DFT results

1. HfZr2TiO8 (I-4), Y substituting for Zr (4-fold site), 1 in 8: DFT-PBEsol substitution energy E_sub 2.18 eV